First-principles data

formula & symmetry & functional & remark & CBM effective mass [m₀] \\
\hline
SrV₂O₆ & C2/m & HSE & doubtful & 4.79 \\
Si₃GeS₈ & P1 & HSE06+D3(BJ) & - & 0.82 \\
Cd₂Si₂P₃As & C2 & LDA & - & 0.33 \\
MgCdHgTe₃ & Cm & r²SCAN & - & 0.10 \\
CdZnSi2Sb2P2 & C2 & r²SCAN & - & 0.17 \\
ZnCdAs₂O₇ & Cc & GGA-PBEsol & - & 0.28 \\
HfTi₂SiC₄ & P3m1 & HSE & - & 0.65 \\
RbK₄CuO₂S & P4/mmm & GGA-PBEsol & - & 0.62 \\
Ga₃AlSbAs₃ & Pmm2 & AM05 & doubtful: the gap is so narrow that the bands may be inverted & 0.03 \\
Na₂Li₂BaP₂ & R-3m & WC & - & 0.36 \\
Cs₂NaSbSe₄ & I-42m & vdW-DF3-opt1 & - & 0.71 \\
CsRb3Te2 & P-4m2 & LDA & - & 0.29 \\
SrCdO₂ & R-3m & rMGGAC & - & 0.30 \\
CaThI₄Br₂ & C2 & rVV10 & - & 1.22 \\
TiSiO₄ & Pnc2 & r2SCAN+D3(BJ)-ATM & - & 2.40 \\
CaZn₃SeTe₃ & R3m & mBJ & - & 0.20 \\
GaB3As3Bi & P3m1 & HSE & - & 0.28 \\
MgHgSn2As4 & I-4 & HSE & - & 0.03 \\
RbLiBr2 & P4/nmm & BEEF-vdW & - & 0.39 \\
Ge₆SSe₄Te & P3m1 & r²SCAN & doubtful: it relaxed to a cell whose proportions differ from the given one's by over 8% & 0.25 \\
MgCu2SiSTe3 & Cm & mBEEF & doubtful & 0.20 \\
GaAsO₃ & R3m & r2SCAN+D3(BJ)-ATM & - & 0.38 \\
NaK₃ZrSe₄ & P-43m & HLE16 & - & 4.04 \\
RbCsCaH₄ & I4mm & OFR2 & - & 0.77 \\